According to PBEsol, a 180° domain wall of (100) orientation in Zr0.75Hf0.25O2 in its polar orthorhombic Pca2_1 structure (with the tetragonal pattern reversed and the polar layers in register, cations ordered with one Hf in each 12-atom cell) (remark: not checked against measurements; the functionals may have ended in unlike forms of the wall) has a wall energy of 233.5 mJ/m².
According to B3LYP-D4/C-PCM, the wet-etch step in which aqueous HF2⁻ breaks the Si-O bond of the SiGe cluster model SiH(GeH3)2-OH (3 added explicit waters, c(etchant) = 1 mol/L, along the associative path) (remark: this method missed its lab check) has a Gibbs energy rise at 25 °C (between the two points that set ωB97M-V's barrier) of 65.8 kJ/mol.
At the HSE06 on r2SCAN geometries level, an O atom (bonded to 2 In and 2 Zn; 3.43 Å from the defect) at interstitial H (charge +1; as a hydroxyl; nearest metals Zn at 2.3 Å, Zn at 2.4 Å, Zn at 2.5 Å, Zn at 2.8 Å and In at 3.3 Å) in amorphous In-Zn oxide (In:Zn = 1:3) (remark: such values missed their lab check; a learned potential made the glass; includes a lasting rearrangement of the glass) shows a quadrupole coupling C_Q of ¹⁷O of 1.98 MHz.
According to r2SCAN molecular dynamics, one impact of a neutral 25 eV Ar atom on amorphous SiO2 with 4.1 Si-CH3 per nm² (incident along the normal, aimed at a point 0.1 Å from the middle of the widest gap between the top atoms, on a line that passes 1.83 Å from O 1.7 Å below the top and 1.53 Å from O 2.5 Å below the top, slab at 0 K) (remark: the total energy wasn't well conserved; one trajectory, not a mean; a learned potential made the glass) has a kinetic energy of the atoms that stay (at the run's end, after 661 fs) of 4.33 eV, a gain in potential energy (at the run's end, after 661 fs) of 3.41 eV and an energy carried off by the damping that stands for the surrounding solid (at the run's end, after 661 fs) of 17.37 eV.
At the r2SCAN+rVV10 with HSE06 band edges level, In at the Ga position in tetragonal GaAlSb2 (P-4m2) (ordered alloy) shows an only stable charge of 0.00 e.
According to DD-PBE0 on HSE06 geometries, Ge on Al's site next to a vacancy of Al in wurtzite AlN (P63mc) (charge 0, spin 1, about C1 symmetry, nucleus: Al with 4 N at 1.87 to 1.90 Å, 3.17 Å from the atom with the most spin) (remark: the isotropic part lacks core polarization) has an isotropic ²⁷Al hyperfine coupling a of -13.9 MHz and an axial ²⁷Al hyperfine coupling b (A∥ = a + 2b) of 0.48 MHz.
According to HSE06 on r2SCAN geometries, InGaZnO4 (R3m) with Ti on 25% of the Zn sites (3.1×10²¹ cm⁻³) (crystal with Ga and Zn in separate layers, periodic array of neutral dopants, at the undoped r2SCAN lattice, site symmetry m, no spin-orbit coupling) (remark: this method missed its lab check; another form is close in energy, and other methods may prefer it) has an optical effective mass of the electrons of 0.614 m_e and a unscreened plasma energy of 2.62 eV.
At the harmonic transition-state theory on rev-vdW-DF2 level, the reaction Ru(hfac)2(CO)2* → Ru(hfac)(CO)2* + hfac* on Ru(0001) precovered with 15.7 Zn per nm² (1.59 nm² cell, hfac: hexafluoroacetylacetonate) (remark: this method missed its lab check on clean surfaces' barriers; DFT didn't follow the whole path; may be too fast, as any rise to the separated fragments isn't counted) shows a log10 of the forward rate constant in s⁻¹ (200 °C) of 1.9, a log10 of the forward rate constant in s⁻¹ (300 °C) of 4.0, a log10 of the forward rate constant in s⁻¹ (400 °C) of 5.4 and a log10 of the reaction probability per collision from the gas (300 °C) of -11.1.
At the LAK on r2SCAN geometries level, Mg-doped AlAs (F-43m, 3.4×10²⁰ cm⁻³, 1.56% of Al sites substituted) (non-SOC calculation, ordered array of neutral impurities, host at its undoped r2SCAN lattice constants) (remark: the same calculation in HSE06 missed its lab check) shows a calculated change in the band gap (undoped host with as many holes in jellium) of 0.011 eV, an optical effective mass (undoped host with as many holes in jellium) of 0.554 m_e and a unscreened plasma energy (undoped host with as many holes in jellium) of 0.922 eV.
At the HSE06 level, interstitial H near the interface of Si2N2O on Si(001) (5.6 Å into the Si from interface 1, bonded to 2 Si at charge +1, bonded to 1 Si at charge -1) (remark: one site in one model; a metastable level; this method missed its lab check) shows a transition level above valence band of Si (+1/0) of 0.95 eV, a transition level below conduction band of Si (+1/0) of 0.18 eV, a transition level above valence band of amorphous Si2N2O (+1/0) of 2.43 eV and a transition level below conduction band of amorphous Si2N2O (+1/0) of 2.58 eV.
According to r2SCAN+rVV10, CF2 adsorbed on bare TiC(100) (coverage 0.82 per nm², intact) (remark: this method missed its lab check) has an adsorption energy (negative if bound) of -2.57 eV.
At the r2SCAN level, an O vacancy with added H and OH near the interface of HfO2/SiO2 on Si(001) (d = 0.1 Å from interface 1 (upper Si(001)/a-SiO2 interface) into amorphous SiO2) (remark: one site in one model; a lower structure may be missing; not checked against measurements) shows a binding energy (positive if bound) relative to a free H atom and a free OH radical (charge 0 before and after) of 6.19 eV, a binding energy (positive if bound) relative to a free H atom and a free OH radical (Fermi level at the VBM of Si) of 6.19 eV, a binding energy (positive if bound) relative to a free H atom and a free OH radical (Fermi level at mid-gap of Si) of 6.19 eV and a binding energy (positive if bound) relative to a free H atom and a free OH radical (Fermi level at the CBM of Si) of 6.19 eV.
According to r2SCAN, a Ga atom (bonded to 4 O; 3.81 Å from the defect) at interstitial H (charge +1; as a hydroxyl; nearest metals Ga at 2.5 Å, Ga at 2.6 Å, In at 2.8 Å, Ga at 2.8 Å and In at 2.9 Å) in amorphous indium-gallium oxide (1:5 In:Ga) (remark: such values missed their lab check; a learned potential made the glass; the sign means little, as η is near 1) has a quadrupole coupling C_Q of ⁷¹Ga of 16.0 MHz and a field-gradient asymmetry η of 1.
According to r2SCAN, a Zn atom (bonded to 5 O; to 4 O without the defect; 3.82 Å from the defect) at an O vacancy (charge +2; the missing O was bonded to 1 In and 2 Zn; nearest metals Zn at 2.0 Å, Zn at 2.4 Å, In at 2.7 Å, Ga at 3.1 Å and Ga at 3.5 Å) in amorphous In-Ga-Zn-O (In:Ga:Zn = 1:1:2) (remark: not checked against measurements; a learned potential made the glass; without the cell's charged background, about 0.2 eV higher per unit of positive charge; with the core hole its sign may differ) has an initial-state Zn 1s binding-energy shift (relative to its element's mean in the defect-free film) of -0.20 eV and an initial-state Zn 1s binding-energy shift (relative to the same atom without the defect) of -0.43 eV.
According to LAK on r2SCAN geometries, an O atom (bonded to 3 Ga; 2.94 Å from the defect) at an O vacancy holding one H (charge +1; as H on metal; the missing O was bonded to 3 Ga; nearest metals Ga at 1.6 Å, Ga at 2.2 Å, Ga at 2.7 Å, Zn at 3.2 Å and Ga at 3.5 Å) in amorphous gallium-zinc oxide (2:1 Ga:Zn) (remark: such values missed their lab check; a learned potential made the glass) has a quadrupole coupling C_Q of ¹⁷O of 5.13 MHz.
According to optB88-vdW//rev-vdW-DF2, the surface reaction AlH(CH3)2_ad → Al(CH3)2_ad + H_ad on Al-terminated Al3Ti(110) in the presence of 8.6 coadsorbed Br per nm² (cell cross-section 1.4 nm^2) (remark: the same calculation in rev-vdW-DF2 missed its lab check on clean surfaces' barriers; the surface itself rearranges; the layer rearranges into a lower form than its reference; an adsorbed state may be short-lived; the layer has a lower arrangement that the search missed; counts from the reactant's rearranged layer; may include a further rebuilding of the surface; a lower path, on which other bonds change too, may exist) has an activation barrier from the adsorbed reactant of 0.40 eV.